Computed values

SiH3Cl on the Si-terminated (110) surface of Mo3Si precovered with 17.7 Mo/nm², 1.35 nm² cell; rev-vdW-DF2 (remark: an adsorbed state may be short-lived; it may split as it lands); net Bader charge of the adsorbate -0.05 e; work function shift upon adsorption -0.47 eV; upper end of the adsorbate's harmonic vibrational spectrum 2219 cm-1